We ran TM on a Hf atom occupying a La lattice site (Hf_La) in Sr2La2O5 [Cmce] (1 out of 8) (remark: doubtful: it includes the strain energy of another functional's geometry) and found that its substitution energy E_sub is 1.63 eV.